According to PBEsol, ZrTiN2 (I41/amd, no. 141) has an electronic DOS in a window of about ±0.4 eV centered on the Fermi energy of 0.415 states/eV per atom.

At the r²SCAN level, La12In3Ga (P4/mmm, no. 123) shows an electronic DOS in a window of about ±0.4 eV centered on the Fermi energy of 1.173 states/eV per atom.

According to r²SCAN, CaCu4Zn2 (I4/mmm, no. 139) has an electronic DOS in a window of about ±0.4 eV centered on the Fermi energy of 0.346 states/eV per atom.

According to r2SCAN+D3(BJ)-ATM+SOC, the neutral H_i defect in Ge3C2 (Imm2, no. 44) (30-atom cell) has an electronic DOS in a window of about ±0.4 eV centered on the Fermi energy of 0.077 states/eV per atom.